DFT-HSE06 gives C$_{2}$H$_{6}$N$_{4}$S (C2/c) a theoretical least direct gap of 4.32 eV and a theoretical band gap with spin-orbit coupling of 4.23 eV.
DFT-HSE06 predicts that KCo$_{3}$FeP$_{3}$O$_{12}$ (Pnnm) has a theoretical least direct gap of 3.19 eV.
DFT-HSE06 gives Ta$_{2}$Ac$_{3}$N$_{5}$S$_{2}$ (I4/mmm) a theoretical least direct gap of 1.34 eV, a theoretical band gap with spin-orbit coupling of 1.08 eV and a theoretical least direct gap with spin-orbit coupling of 1.16 eV.
DFT-HSE06 gives Na2Fe3Cl8 (R-3) a theoretical least direct gap of 3.94 eV.
r2SCAN+rVV10 gives PuYCs$_{2}$Se$_{4}$ (P2/m) a theoretical least direct gap of 0.84 eV and a theoretical band gap with spin-orbit coupling of 0.64 eV.
DFT-HSE06 gives PuAg$_{3}$Br$_{2}$F$_{6}$ (C2/m) a theoretical least direct gap of 0.59 eV.
DFT-HSE06 predicts that PuBiK$_{2}$O$_{6}$ (Fm$\bar{3}$m) has a theoretical least direct gap of 2.13 eV.
DFT-HSE06 predicts that La$_{2}$Te$_{4}$SO$_{14}$ (P$\bar{1}$) has a theoretical least direct gap of 4.83 eV, a theoretical band gap with spin-orbit coupling of 4.70 eV and a theoretical least direct gap with spin-orbit coupling of 4.76 eV.
DFT-HSE06 predicts that PuYLi$_{2}$F$_{8}$ (I$\bar{4}$) has a theoretical least direct gap of 3.71 eV.
DFT-HSE06 gives Ir$_{2}$AlBa$_{4}$O$_{10}$ (Cmc2$_{1}$) a theoretical least direct gap of 1.19 eV.
DFT-HSE06 predicts that HfSiO4 (I41/amd) has a theoretical least direct gap of 7.63 eV, a theoretical band gap with spin-orbit coupling of 7.24 eV and a theoretical least direct gap with spin-orbit coupling of 7.63 eV. As measured, HfSiO4 (amorphous) has a band gap of 6.0 eV.
DFT-r2SCAN predicts that TlCuTc2O8 (C2/m) has a theoretical least direct gap of 0.73 eV and a theoretical band gap with spin-orbit coupling of 0.71 eV.
DFT-HSE06 predicts that Os$_{3}$TiRb$_{2}$O$_{12}$ (C2) has a theoretical least direct gap of 0.87 eV.
DFT-HSE06 gives BaTa$_{2}$O$_{11}$As$_{2}$ (R$\bar{3}$m) a theoretical least direct gap of 4.42 eV, a theoretical band gap with spin-orbit coupling of 4.35 eV and a theoretical least direct gap with spin-orbit coupling of 4.35 eV.
DFT-HSE06 gives BiPbKSe$_{3}$ (P2$_{1}$/m) a theoretical least direct gap of 1.72 eV, a theoretical band gap with spin-orbit coupling of 0.86 eV and a theoretical least direct gap with spin-orbit coupling of 1.10 eV. When BiPbKSe3 (cubic, Fm-3m) is measured, the band gap is 0.58 eV.
DFT-HSE06 predicts that MnCuFr$_{2}$Cl$_{6}$ (I4/mmm) has a theoretical least direct gap of 1.90 eV and a theoretical band gap with spin-orbit coupling of 1.80 eV.